Simulation summary

With LC-ωPBE-D3(BJ)/SMD//B3LYP-D4 with no outer waters and a literature proton hydration energy, we obtain for the aqueous equilibrium C2H3O3⁻ ⇌ C2H2O3²⁻ + H⁺ (ligand, in any protonation state: glycolate) (remark: the same calculation in ωB97M-V/SMD missed its lab check; the method's mean absolute error on like measurements is 3.8 log units) a pK_a at 25 °C of 28.4.

Calculations on S at the symmetric tilt GB in hcp Ru with boundary plane (11-21) and tilt axis [1-100] (on Ru sites, solute coverage 2.39 atoms/nm²) with r²SCAN + Landauer transport (remark: this method missed its lab check on pure metals' clean boundaries; may not be converged) yield an impurity-induced excess boundary resistance (resistance × area) of 0.233 fΩ m², a specific resistance (resistance × area) of 0.629 fΩ m², a mean reflection coefficient for electrons of 49.6 % and a Landauer G/A of 0.7894 ×10¹⁵ S/m².

With B2GP-PLYP-D3(BJ)//ωB97X-D3(BJ), we obtain for the gas-phase dissociative electron attachment e⁻ + ZnH(OSiMe3) → Zn(OSiMe3)⁻ + H (remark: not checked against measurements) a thermodynamic threshold energy at 0 K of 1.50 eV.

Calculations on zirconium disilicide [Cmcm, #63] (r2SCAN-relaxed structure, c < a < b) with HSE06 yield a product of bulk resistivity and electron mean free path for current along a, with constant mean free path of 22.0 ×10⁻¹⁶ Ω m², a product of bulk resistivity and electron mean free path for current along b, with constant mean free path of 41.8 ×10⁻¹⁶ Ω m², a ρλ along the c axis at constant λ of 18.3 ×10⁻¹⁶ Ω m² and a constant-mean-free-path ρλ (harmonic mean over the three principal axes) of 24.2 ×10⁻¹⁶ Ω m².

Calculations on H interstitial in 3:2:1 (In:Ga:Zn) amorphous In-Ga-Zn oxide (model 8 (174 atoms/cell), Fermi level at EC, reservoir ½H2) with HSE06 (relaxed in HSE06) (remark: a learned potential made the glass; not checked against measurements; includes a lasting rearrangement of the glass) yield a lowest formation energy over all sites for a hydroxyl next to two trapped electrons at charge -1 of 0.08 eV.

Calculations on W-site Pt in 2H-tungsten(IV) selenide [P63/mmc, #194] with DD-RSH-CAM (remark: spin-orbit coupling matters here, and is left out; less sure for a partly filled d or f shell) yield an ε(-/0) − Ev of 0.75 eV and an Ec − ε(-/0) of 0.76 eV.

Calculations on off-center H on Rh's site in RhAl [Pm-3m] with PBEsol (remark: not checked against measurements) yield a formation energy relative to the most stable H site in the extreme Rh-rich limit, where a native defect has zero formation energy of 1.98 eV, a formation energy relative to the most stable H site in the extreme Al-rich limit, where a native defect has zero formation energy of 0.00 eV and an E_f − E_f,min for H sites at mid-range chemical potentials of 0.20 eV.

With HSE06, we obtain for O-site Br in α-tin(II) oxide [P4/nmm, #129] (remark: this method missed its lab check) a highest stable charge state of 1 e and a lowest stable net charge of 0.00 e.